Computed values

* cyclo[CH2CH2CH2CH2CH2] adsorbed on Mo(110): optB88-vdW//rev-vdW-DF2 (remark: the same calculation in rev-vdW-DF2 missed its lab check) adsorbate binding energy (negative = attractive) -0.63 eV, formation energy relative to CH$_4$(g) and H$_2$(g) 2.84 eV
* L12 Cu$_3$Au: PBEsol + Boltzmann transport (remark: the same calculation in r2SCAN missed its lab check) ρ$_{ph}$(295 K) 3.12 uOhm cm, ρ$_{ph}$(373 K) 3.99 uOhm cm, ρ$_{ph}$(673 K) 7.18 uOhm cm